Ba4O3 (R-3m); r2SCAN meta-GGA; London penetration depth λ_L in the clean limit 98 nm; ξ_clean (r²SCAN, incl. spin-orbit coupling correction, if any) 3207 nm; λ⟨ω²⟩ (r2SCAN, with any SOC correction) 129 meV²; logarithmic moment ω_log of the Eliashberg spectral function at the r2SCAN level, after any spin-orbit correction 8.8 meV